An In atom (neighbours O at 2.06, 2.10, 2.13, 2.14 and 2.40 Å; nearest metal Ga at 3.22 Å) in low-density amorphous InGaZnO₄ (5.53 g/cm³) (defect-free, quenched sample 6) was studied in HSE06 ΔSCF on r2SCAN geometries (remark: not checked against measurements; a learned potential made the glass), where its In 3d BE shift vs. mean In BE of the defect-free film equals 0.07 eV.